Computed values

Formula & Symmetry & System & Theory & Remark & Result \\
\hline
H-terminated Si(110) (one H per surface Si atom) & - & etch step (*Si)(*SiH)2Si(NH2) + HCl(g) → (*Si)(*SiH)SiCl(NH2) + *SiH2 (HCl breaking the Si-Si chain bond), 1.25 nm² cell & RPBE//r2SCAN+rVV10 & not checked against measurements & energy change on adsorption of the intact reactant (negative if bound) -0.16 eV; ΔE$_{rxn}$ from isolated reactants to product 1.35 eV; reaction energy E$_{rxn}$ of product formation at the best site located, referenced to infinitely separated reactants 1.20 eV \\
HfO2 & Pca21 & polar orthorhombic structure, axes b < c < a, in tension along [100], other stresses relaxed & RPBE & - & tensile stress (true) at 1% extension 2.08 GPa; tensile stress (true) at 1.38% extension 2.65 GPa; tensile stress (true) at 1.75% extension 3.00 GPa; tensile stress (true) at 2.1% extension 3.07 GPa \\
low-cristobalite SiO$_{2}$(101) carrying 4.9 single (Q³) SiOH groups per 100 Å² & - & reaction O-H* + SiMe2(OMe)2 → O-SiMe2(OMe)* + MeOH (first ligand exchange), 1.63 nm² cell & transition-state theory on rev-vdW-DF2//r2SCAN+rVV10 & r2SCAN+rVV10 missed its lab check on barriers; a higher saddle may lie on the way & decadic logarithm of the unimolecular rate constant (s⁻¹) for reaction of the adsorbed complex at 100 °C -0.9; decadic logarithm of the unimolecular rate constant (s⁻¹) for reaction of the adsorbed complex at 200 °C 1.9; decadic logarithm of the unimolecular rate constant (s⁻¹) for reaction of the adsorbed complex at 300 °C 3.7; decadic logarithm of the unimolecular rate constant (s⁻¹) for reaction of the adsorbed complex at 400 °C 4.9 \\